Calculations on InIr2RhMg2Y3 in Amm2 with r2SCAN yield a minimum Mg–Rh interatomic distance of 2.69 Å, a minimum Rh–In interatomic distance of 2.71 Å, a minimum Mg–Ir interatomic distance of 2.80 Å and a minimum Y–Ir interatomic distance of 2.98 Å.